Pt2Mo-type MoNi2 | r²SCAN | unscreened plasma frequency: 5.42 eV | √⟨v_F²⟩: 4.43 ×10⁵ m/s | resistivity–mean free path product (ρλ): 8.28 ×10⁻¹⁶ Ω m² | minimum unscreened plasma frequency: 4.08 eV | maximum plasma frequency: 6.95 eV | resistivity–mean free path product along the best axis: 5.61 ×10⁻¹⁶ Ω m²
Hf2Ir5GaB2 (P4/mbm) | r²SCAN | unscreened plasma frequency: 4.42 eV | √⟨v_F²⟩: 5.83 ×10⁵ m/s | resistivity–mean free path product (ρλ): 16.0 ×10⁻¹⁶ Ω m² | minimum unscreened plasma frequency: 1.98 eV | maximum plasma frequency: 7.12 eV | resistivity–mean free path product along the best axis: 6.42 ×10⁻¹⁶ Ω m²
MoPd4Au (Pmmm) | r²SCAN | unscreened plasma frequency: 4.92 eV | √⟨v_F²⟩: 4.97 ×10⁵ m/s | resistivity–mean free path product (ρλ): 10.9 ×10⁻¹⁶ Ω m² | minimum unscreened plasma frequency: 3.80 eV | maximum plasma frequency: 6.18 eV | resistivity–mean free path product along the best axis: 7.28 ×10⁻¹⁶ Ω m²
SrNi2Rh (R3m) | r²SCAN | unscreened plasma frequency: 3.68 eV | √⟨v_F²⟩: 3.40 ×10⁵ m/s | resistivity–mean free path product (ρλ): 16.2 ×10⁻¹⁶ Ω m² | minimum unscreened plasma frequency: 2.04 eV | maximum plasma frequency: 4.27 eV | resistivity–mean free path product along the best axis: 11.6 ×10⁻¹⁶ Ω m²
Mg3IrAg (Cmcm) | r²SCAN | unscreened plasma frequency: 5.25 eV | √⟨v_F²⟩: 7.32 ×10⁵ m/s | resistivity–mean free path product (ρλ): 14.0 ×10⁻¹⁶ Ω m² | minimum unscreened plasma frequency: 4.51 eV | maximum plasma frequency: 5.61 eV | resistivity–mean free path product along the best axis: 11.9 ×10⁻¹⁶ Ω m²
CaNiGe2 (Cmcm) | r²SCAN | unscreened plasma frequency: 4.79 eV | √⟨v_F²⟩: 6.15 ×10⁵ m/s | resistivity–mean free path product (ρλ): 13.9 ×10⁻¹⁶ Ω m² | minimum unscreened plasma frequency: 3.76 eV | maximum plasma frequency: 5.52 eV | resistivity–mean free path product along the best axis: 10.5 ×10⁻¹⁶ Ω m²
Ca2LaN (P4/nmm) | r²SCAN+rVV10 | unscreened plasma frequency: 2.93 eV | √⟨v_F²⟩: 4.20 ×10⁵ m/s | resistivity–mean free path product (ρλ): 26.8 ×10⁻¹⁶ Ω m² | minimum unscreened plasma frequency: 1.42 eV | maximum plasma frequency: 3.44 eV | resistivity–mean free path product along the best axis: 19.7 ×10⁻¹⁶ Ω m²
Ca2Pt3GaGe4 (P-4m2) | r²SCAN | unscreened plasma frequency: 5.11 eV | √⟨v_F²⟩: 7.14 ×10⁵ m/s | resistivity–mean free path product (ρλ): 14.0 ×10⁻¹⁶ Ω m² | minimum unscreened plasma frequency: 3.90 eV | maximum plasma frequency: 5.62 eV | resistivity–mean free path product along the best axis: 11.8 ×10⁻¹⁶ Ω m²
YMg2Al (F-43m) | r²SCAN | unscreened plasma frequency: 3.43 eV | √⟨v_F²⟩: 6.58 ×10⁵ m/s | resistivity–mean free path product (ρλ): 28.1 ×10⁻¹⁶ Ω m²
Y4Rh3Si (Pmm2) | r²SCAN | unscreened plasma frequency: 2.24 eV | √⟨v_F²⟩: 2.77 ×10⁵ m/s | resistivity–mean free path product (ρλ): 30.0 ×10⁻¹⁶ Ω m² | minimum unscreened plasma frequency: 1.35 eV | maximum plasma frequency: 2.90 eV | resistivity–mean free path product along the best axis: 17.5 ×10⁻¹⁶ Ω m²
Sr3AlSn3 (C2/m) | r²SCAN | unscreened plasma frequency: 1.47 eV | √⟨v_F²⟩: 3.30 ×10⁵ m/s | resistivity–mean free path product (ρλ): 79.0 ×10⁻¹⁶ Ω m² | minimum unscreened plasma frequency: 1.13 eV | maximum plasma frequency: 1.92 eV | resistivity–mean free path product along the best axis: 49.3 ×10⁻¹⁶ Ω m²
Ca2Pd5Al2Sn (P4/mbm) | r²SCAN | unscreened plasma frequency: 4.14 eV | √⟨v_F²⟩: 5.39 ×10⁵ m/s | resistivity–mean free path product (ρλ): 17.2 ×10⁻¹⁶ Ω m² | minimum unscreened plasma frequency: 3.64 eV | maximum plasma frequency: 4.98 eV | resistivity–mean free path product along the best axis: 12.8 ×10⁻¹⁶ Ω m²
La2Pd4Al3Sn (P-4m2) | r²SCAN | unscreened plasma frequency: 4.14 eV | √⟨v_F²⟩: 4.68 ×10⁵ m/s | resistivity–mean free path product (ρλ): 14.5 ×10⁻¹⁶ Ω m² | minimum unscreened plasma frequency: 2.90 eV | maximum plasma frequency: 4.64 eV | resistivity–mean free path product along the best axis: 11.3 ×10⁻¹⁶ Ω m²
AmSb (Fm-3m) | r²SCAN+rVV10 | unscreened plasma frequency: 3.57 eV | √⟨v_F²⟩: 3.63 ×10⁵ m/s | resistivity–mean free path product (ρλ): 14.8 ×10⁻¹⁶ Ω m²
Sc5Si6 (Cmmm) | r²SCAN | unscreened plasma frequency: 3.27 eV | √⟨v_F²⟩: 4.48 ×10⁵ m/s | resistivity–mean free path product (ρλ): 21.5 ×10⁻¹⁶ Ω m² | minimum unscreened plasma frequency: 2.17 eV | maximum plasma frequency: 4.58 eV | resistivity–mean free path product along the best axis: 11.0 ×10⁻¹⁶ Ω m²
InAl2B28 (P1) | r²SCAN | unscreened plasma frequency: 0.94 eV | √⟨v_F²⟩: 2.23 ×10⁵ m/s | resistivity–mean free path product (ρλ): 139 ×10⁻¹⁶ Ω m² | minimum unscreened plasma frequency: 0.64 eV | maximum plasma frequency: 1.12 eV | resistivity–mean free path product along the best axis: 104 ×10⁻¹⁶ Ω m²
BaAuIn6 (P4/mmm) | r²SCAN | unscreened plasma frequency: 4.80 eV | √⟨v_F²⟩: 8.89 ×10⁵ m/s | resistivity–mean free path product (ρλ): 20.0 ×10⁻¹⁶ Ω m² | minimum unscreened plasma frequency: 3.45 eV | maximum plasma frequency: 5.34 eV | resistivity–mean free path product along the best axis: 16.6 ×10⁻¹⁶ Ω m²
Ba2Au4Zn3Sn (P-4m2) | r²SCAN | unscreened plasma frequency: 3.73 eV | √⟨v_F²⟩: 5.86 ×10⁵ m/s | resistivity–mean free path product (ρλ): 22.4 ×10⁻¹⁶ Ω m² | minimum unscreened plasma frequency: 2.57 eV | maximum plasma frequency: 4.20 eV | resistivity–mean free path product along the best axis: 17.6 ×10⁻¹⁶ Ω m²
Ga12Al6Ge (R-3) | r²SCAN | unscreened plasma frequency: 6.32 eV | √⟨v_F²⟩: 8.73 ×10⁵ m/s | resistivity–mean free path product (ρλ): 11.4 ×10⁻¹⁶ Ω m² | minimum unscreened plasma frequency: 6.30 eV | maximum plasma frequency: 6.37 eV | resistivity–mean free path product along the best axis: 11.2 ×10⁻¹⁶ Ω m²
Ta4MoMn (P4/mmm) | r²SCAN | unscreened plasma frequency: 5.82 eV | √⟨v_F²⟩: 6.22 ×10⁵ m/s | resistivity–mean free path product (ρλ): 9.44 ×10⁻¹⁶ Ω m² | minimum unscreened plasma frequency: 4.07 eV | maximum plasma frequency: 6.52 eV | resistivity–mean free path product along the best axis: 7.56 ×10⁻¹⁶ Ω m²
Ca2Zn3InGa4 (P-4m2) | r²SCAN | unscreened plasma frequency: 5.33 eV | √⟨v_F²⟩: 8.87 ×10⁵ m/s | resistivity–mean free path product (ρλ): 16.7 ×10⁻¹⁶ Ω m² | minimum unscreened plasma frequency: 3.73 eV | maximum plasma frequency: 5.98 eV | resistivity–mean free path product along the best axis: 13.9 ×10⁻¹⁶ Ω m²
Y4SnBi3 (Pm-3m) | r²SCAN+rVV10 | unscreened plasma frequency: 3.18 eV | √⟨v_F²⟩: 6.68 ×10⁵ m/s | resistivity–mean free path product (ρλ): 33.0 ×10⁻¹⁶ Ω m²
ScZn2 (P63/mmc) | r²SCAN | unscreened plasma frequency: 3.23 eV | √⟨v_F²⟩: 2.90 ×10⁵ m/s | resistivity–mean free path product (ρλ): 14.8 ×10⁻¹⁶ Ω m² | minimum unscreened plasma frequency: 2.79 eV | maximum plasma frequency: 3.43 eV | resistivity–mean free path product along the best axis: 13.7 ×10⁻¹⁶ Ω m²
BaPt4Si12 (Im-3) | r²SCAN | unscreened plasma frequency: 3.90 eV | √⟨v_F²⟩: 4.25 ×10⁵ m/s | resistivity–mean free path product (ρλ): 15.1 ×10⁻¹⁶ Ω m²
Ti3Pt4Si4 (Immm) | r²SCAN | unscreened plasma frequency: 1.83 eV | √⟨v_F²⟩: 1.97 ×10⁵ m/s | resistivity–mean free path product (ρλ): 31.8 ×10⁻¹⁶ Ω m² | minimum unscreened plasma frequency: 1.73 eV | maximum plasma frequency: 1.96 eV | resistivity–mean free path product along the best axis: 25.9 ×10⁻¹⁶ Ω m²
Mg2In (P-1) | r²SCAN | unscreened plasma frequency: 7.53 eV | √⟨v_F²⟩: 11.3 ×10⁵ m/s | resistivity–mean free path product (ρλ): 10.3 ×10⁻¹⁶ Ω m² | minimum unscreened plasma frequency: 7.35 eV | maximum plasma frequency: 7.69 eV | resistivity–mean free path product along the best axis: 9.76 ×10⁻¹⁶ Ω m²
Sr2NiGa2 (C2/m) | r²SCAN | unscreened plasma frequency: 3.01 eV | √⟨v_F²⟩: 3.60 ×10⁵ m/s | resistivity–mean free path product (ρλ): 21.2 ×10⁻¹⁶ Ω m² | minimum unscreened plasma frequency: 1.84 eV | maximum plasma frequency: 4.36 eV | resistivity–mean free path product along the best axis: 10.6 ×10⁻¹⁶ Ω m²
Ba2In4Sn3Ge (P-4m2) | r²SCAN | unscreened plasma frequency: 5.03 eV | √⟨v_F²⟩: 9.40 ×10⁵ m/s | resistivity–mean free path product (ρλ): 21.0 ×10⁻¹⁶ Ω m² | minimum unscreened plasma frequency: 1.30 eV | maximum plasma frequency: 6.09 eV | resistivity–mean free path product along the best axis: 14.8 ×10⁻¹⁶ Ω m²
Ca6Sb2PS (P21/c) | r²SCAN+rVV10 | unscreened plasma frequency: 0.82 eV | √⟨v_F²⟩: 2.06 ×10⁵ m/s | resistivity–mean free path product (ρλ): 164 ×10⁻¹⁶ Ω m² | minimum unscreened plasma frequency: 0.70 eV | maximum plasma frequency: 1.00 eV | resistivity–mean free path product along the best axis: 120 ×10⁻¹⁶ Ω m²
Ta6Al7 (R-3m) | r²SCAN | unscreened plasma frequency: 3.64 eV | √⟨v_F²⟩: 3.52 ×10⁵ m/s | resistivity–mean free path product (ρλ): 14.1 ×10⁻¹⁶ Ω m² | minimum unscreened plasma frequency: 3.20 eV | maximum plasma frequency: 3.84 eV | resistivity–mean free path product along the best axis: 12.9 ×10⁻¹⁶ Ω m²
C8H4Cl2CuN2S4 (C2/m) | r²SCAN+rVV10 | unscreened plasma frequency: 0.24 eV | √⟨v_F²⟩: 0.45 ×10⁵ m/s | resistivity–mean free path product (ρλ): 411 ×10⁻¹⁶ Ω m² | minimum unscreened plasma frequency: 0.21 eV | maximum plasma frequency: 0.30 eV | resistivity–mean free path product along the best axis: 289 ×10⁻¹⁶ Ω m²
ScNi4Al8 (I4/mmm) | r²SCAN | unscreened plasma frequency: 4.36 eV | √⟨v_F²⟩: 5.40 ×10⁵ m/s | resistivity–mean free path product (ρλ): 15.4 ×10⁻¹⁶ Ω m² | minimum unscreened plasma frequency: 4.06 eV | maximum plasma frequency: 4.51 eV | resistivity–mean free path product along the best axis: 14.9 ×10⁻¹⁶ Ω m²